DFT results

Neutral Mo_N (next to 2 Hf and 3 Mo) in MoHfN2 (space group P-6m2) (supercell size: 32 atoms) was studied in DFT (PBEsol), where its mean outward relaxation of the nearest neighbours around the defect equals 0.235 angstrom and its maximum displacement of a host atom from its unrelaxed position equals 0.568 angstrom.
Within r2SCAN meta-GGA, neutral V_Tl (site 1 of 3) in Tl3Sr5 (space group Fmmm) (supercell size: 32 atoms) is found to have a mean outward relaxation of the nearest neighbours around the defect of 0.111 angstrom and a maximum displacement of a host atom from its unrelaxed position of 0.127 angstrom.
Neutral V_C (next to 3 Ti and 3 W) in WTi4C4N (space group R-3m) (supercell size: 40 atoms) was studied in r2SCAN meta-GGA, where its mean outward relaxation of the nearest neighbours around the defect equals 0.062 angstrom and its maximum displacement of a host atom from its unrelaxed position equals 0.068 angstrom.
Neutral W_Ta in WNb2TaSe8 (space group Pmm2) (supercell size: 48 atoms) was studied in r²SCAN+D3(BJ), where its mean outward relaxation of the nearest neighbours around the defect equals -0.019 angstrom and its maximum displacement of a host atom from its unrelaxed position equals 0.135 angstrom.
Neutral Ni_Mg (site 2 of 3) in NiCrMg6O8 (space group P4/mmm) (supercell size: 32 atoms) was studied in r2SCAN meta-GGA, where its mean outward relaxation of the nearest neighbours around the defect equals 0.032 angstrom and its maximum displacement of a host atom from its unrelaxed position equals 0.040 angstrom.
A neutral Mo-on-W antisite (next to 12 Co, 1 Nb and 3 W) in NbW2MoCo8 (space group P3m1) (36-atom cell) was studied in r2SCAN meta-GGA, where its mean outward relaxation of the nearest neighbours around the defect equals 0.002 angstrom and its maximum displacement of a host atom from its unrelaxed position equals 0.014 angstrom.
Within r2SCAN meta-GGA, neutral V_Co in Ni2Pt2Co (space group R3m) (supercell size: 35 atoms) is found to have a mean outward relaxation of the nearest neighbours around the defect of 0.000 angstrom and a maximum displacement of a host atom from its unrelaxed position of 0.089 angstrom.
Neutral P_C (site 2 of 2) in Ti5C3P2 (space group R-3m) (supercell size: 40 atoms) was studied in r2SCAN meta-GGA, where its mean outward relaxation of the nearest neighbours around the defect equals 0.130 angstrom and its maximum displacement of a host atom from its unrelaxed position equals 0.140 angstrom.
Neutral Al_In (site 1 of 3) in Al2Ga3In3As8 (space group R3m) (supercell size: 64 atoms) was studied in r2SCAN meta-GGA, where its mean outward relaxation of the nearest neighbours around the defect equals -0.133 angstrom and its maximum displacement of a host atom from its unrelaxed position equals 0.158 angstrom.
Neutral V_S (6-fold site) in Fe2CsS3 (space group C2/m) (supercell size: 24 atoms) was studied in DFT (PBEsol), where its mean outward relaxation of the nearest neighbours around the defect equals 0.160 angstrom and its maximum displacement of a host atom from its unrelaxed position equals 0.208 angstrom.
Neutral Te_Ti in FeTiTe (space group F-43m) (supercell size: 48 atoms) was studied in HSE06 hybrid DFT, where its mean outward relaxation of the nearest neighbours around the defect equals 0.043 angstrom and its maximum displacement of a host atom from its unrelaxed position equals 0.111 angstrom.
Within r2SCAN meta-GGA, neutral V_Zn (5-fold site) in Zn4YSr3 (space group P4/mmm) (supercell size: 32 atoms) is found to have a mean outward relaxation of the nearest neighbours around the defect of -0.016 angstrom and a maximum displacement of a host atom from its unrelaxed position of 0.096 angstrom.